Calculated properties

HSE06 on r2SCAN geometries run on amorphous GaZnO_x (Ga/Zn = 1/1), O atom (bonded to 2 Ga and 1 Zn; to 3 Ga without the defect; 3.37 Å from the defect) at an O vacancy (charge +2; the missing O was bonded to 1 Ga and 2 Zn; nearest metals Zn at 2.5 Å, Zn at 2.5 Å, Ga at 2.8 Å, Ga at 3.1 Å and Ga at 3.4 Å) (remark: such values missed their lab check; a learned potential made the glass; includes a lasting rearrangement of the glass) finished: C_Q (e²qQ/h) of ¹⁷O = 4.77 MHz
LAK on r2SCAN geometries run on amorphous In-Ga-Zn-O (In:Ga:Zn = 2:1:3), O atom (bonded to 1 In, 1 Ga and 2 Zn; 2.76 Å from the defect) at an O vacancy (charge 0; the missing O was bonded to 2 In and 1 Zn; nearest metals Zn at 1.3 Å, In at 2.1 Å, In at 2.2 Å, Ga at 2.9 Å and Ga at 3.0 Å) (remark: such values missed their lab check; a learned potential made the glass; the sign means little, as η is near 1) finished: C_Q (e²qQ/h) of ¹⁷O = 4.07 MHz
HSE06 on r2SCAN geometries run on amorphous In-Ga-Zn-O (In:Ga:Zn = 1:4:1), O atom (of a hydroxyl; neighbours Zn at 2.01 Å (which has 4 O), In at 2.27 Å (5 O), In at 2.62 Å (7 O); H at 0.970 Å; 0.97 Å from the defect) at interstitial H (charge +1; as a hydroxyl; nearest metals Zn at 2.4 Å, In at 2.7 Å, In at 2.8 Å, Zn at 2.9 Å and Ga at 3.2 Å) (remark: such values missed their lab check; a learned potential made the glass) finished: C_Q (e²qQ/h) of ¹⁷O = -6.07 MHz, quadrupolar asymmetry parameter η_Q = 0.11
LAK on r2SCAN geometries run on amorphous In-Ga oxide (In:Ga = 2:1), O atom (bonded to 2 In and 1 Ga; 3.24 Å from the defect) at an O vacancy (charge +2; the missing O was bonded to 1 In and 2 Ga; nearest metals Ga at 2.1 Å, Ga at 2.2 Å, In at 2.3 Å, Ga at 3.2 Å and In at 3.5 Å) (remark: such values missed their lab check; a learned potential made the glass) finished: C_Q (e²qQ/h) of ¹⁷O = 4.66 MHz
DFT-r2SCAN run on amorphous In-Ga-Zn oxide (In:Ga:Zn = 1:1:2), O atom (bonded to 3 Zn; 3.35 Å from the defect) at interstitial H (charge -1; as H on metal; nearest metals Zn at 1.7 Å, Zn at 1.8 Å, Zn at 2.8 Å, Zn at 3.0 Å and In at 3.0 Å) (remark: such values missed their lab check; a learned potential made the glass; usually not the lowest form at this charge) finished: C_Q (e²qQ/h) of ¹⁷O = 4.09 MHz, quadrupolar asymmetry parameter η_Q = 0.21
LAK on r2SCAN geometries run on amorphous In-Ga oxide (In:Ga = 1:2), O atom (bonded to 2 In and 1 Ga; 1.82 Å from the defect) at interstitial H (charge -1; as a hydroxyl; nearest metals Ga at 2.4 Å, Ga at 2.4 Å, Ga at 2.5 Å, In at 2.6 Å and Ga at 3.1 Å) (remark: such values missed their lab check; a learned potential made the glass; metals trap two of the electrons, and in HSE06 such forms are almost never as stable as charge +1; includes a lasting rearrangement of the glass) finished: C_Q (e²qQ/h) of ¹⁷O = 3.91 MHz
LAK on r2SCAN geometries run on amorphous In-Ga-Zn-O (In:Ga:Zn = 2:3:1), O atom (bonded to 2 In and 1 Ga at 1.83 to 2.14 Å), melt-quench model no. 5, without defects (remark: such values missed their lab check; a learned potential made the glass) finished: C_Q (e²qQ/h) of ¹⁷O = 3.77 MHz
HSE06 on r2SCAN geometries run on amorphous Ga-Zn oxide (Ga:Zn = 2:1), O atom (bonded to 2 Ga and 1 Zn; 3.35 Å from the defect) at an O vacancy (charge 0; the missing O was bonded to 2 Ga and 1 Zn; nearest metals Zn at 1.6 Å, Ga at 1.7 Å, Ga at 2.4 Å, Ga at 3.1 Å and Ga at 3.2 Å) (remark: such values missed their lab check; a learned potential made the glass; the sign means little, as η is near 1) finished: C_Q (e²qQ/h) of ¹⁷O = 5.28 MHz
HSE06 on r2SCAN geometries run on amorphous In-Ga-Zn-O (In:Ga:Zn = 10:1:1), O atom (bonded to 3 In; 3.57 Å from the defect) at an O vacancy (charge 0; the missing O was bonded to 4 In; nearest metals In at 1.5 Å, In at 1.9 Å, In at 2.4 Å, In at 2.6 Å and In at 3.7 Å) (remark: such values missed their lab check; a learned potential made the glass; includes a lasting rearrangement of the glass) finished: C_Q (e²qQ/h) of ¹⁷O = 5.27 MHz
r2SCAN with semicore states run on amorphous GaZnO_x (Ga/Zn = 1/2), O atom (bonded to 2 Ga and 2 Zn at 1.84 to 2.30 Å), melt-quench model no. 6, without defects (remark: such values missed their lab check; a learned potential made the glass) finished: C_Q (e²qQ/h) of ¹⁷O = 2.98 MHz
HSE06 on r2SCAN geometries run on amorphous InZnO_x (In/Zn = 1/1), O atom (bonded to 2 In and 2 Zn; 3.72 Å from the defect) at an O vacancy with one H 4.1 Å away (charge -1; as H on metal; the missing O was bonded to 2 In and 2 Zn; the metals nearest to the vacant site are Zn at 1.6 Å, In at 1.8 Å, In at 2.5 Å, In at 3.1 Å and Zn at 3.3 Å) (remark: such values missed their lab check; a learned potential made the glass; metals trap two of the electrons, and in HSE06 such forms are almost never as stable as charge +1) finished: C_Q (e²qQ/h) of ¹⁷O = 3.04 MHz
HSE06 on r2SCAN geometries run on amorphous Ga2O3, O atom (bonded to 4 Ga; to 3 Ga without the defect; 2.11 Å from the defect) at an O vacancy holding one H (charge -1; as H on metal; the missing O was bonded to 3 Ga; nearest metals Ga at 1.7 Å, Ga at 1.7 Å, Ga at 2.0 Å, Ga at 3.3 Å and Ga at 3.3 Å) (remark: such values missed their lab check; a learned potential made the glass; metals trap two of the electrons) finished: C_Q (e²qQ/h) of ¹⁷O = 3.47 MHz
LAK on r2SCAN geometries run on amorphous InGaO_x (In/Ga = 1/5), O atom (bonded to 3 Ga; 2.80 Å from the defect) at interstitial H (charge -1; as H on metal; nearest metals Ga at 1.5 Å, Ga at 2.7 Å, Ga at 2.9 Å, In at 3.2 Å and Ga at 3.3 Å) (remark: such values missed their lab check; a learned potential made the glass; usually not the lowest form at this charge; includes a lasting rearrangement of the glass) finished: C_Q (e²qQ/h) of ¹⁷O = 5.67 MHz
DFT-r2SCAN run on amorphous In-Ga-Zn-O (In:Ga:Zn = 2:1:1), O atom (bonded to 4 In; 2.50 Å from the defect) at an O vacancy with one H 2.6 Å away (charge -1; as H on metal; the missing O was bonded to 3 In; the metals nearest to the vacant site are In at 1.7 Å, In at 1.8 Å, In at 2.3 Å, In at 3.1 Å and Ga at 3.4 Å) (remark: such values missed their lab check; a learned potential made the glass; it may ionize in a larger cell; metals trap two of the electrons, and in HSE06 such forms are almost never as stable as charge +1) finished: C_Q (e²qQ/h) of ¹⁷O = 3.03 MHz, quadrupolar asymmetry parameter η_Q = 0.86
DFT-r2SCAN run on amorphous InGaZnO4, O atom (bonded to 1 Ga and 3 Zn; 3.75 Å from the defect) at an O vacancy with one H 2.7 Å away (charge -1; as H on metal; the missing O was bonded to 1 In and 3 Zn; the metals nearest to the vacant site are In at 1.4 Å, Zn at 2.2 Å, Zn at 2.4 Å, Zn at 3.0 Å and In at 3.2 Å) (remark: such values missed their lab check; a learned potential made the glass; metals trap two of the electrons, and in HSE06 such forms are almost never as stable as charge +1; includes a lasting rearrangement of the glass; the sign means little, as η is near 1) finished: C_Q (e²qQ/h) of ¹⁷O = 3.50 MHz, quadrupolar asymmetry parameter η_Q = 0.93
DFT-r2SCAN run on amorphous In-Ga-Zn-O (In:Ga:Zn = 3:2:1), O atom (bonded to 1 In and 2 Ga; 3.12 Å from the defect) at interstitial H (charge +1; as a hydroxyl; nearest metals Ga at 2.5 Å, In at 2.7 Å, Zn at 2.8 Å, Ga at 3.1 Å and In at 3.1 Å) (remark: such values missed their lab check; a learned potential made the glass; includes a lasting rearrangement of the glass) finished: C_Q (e²qQ/h) of ¹⁷O = 3.83 MHz, quadrupolar asymmetry parameter η_Q = 0.79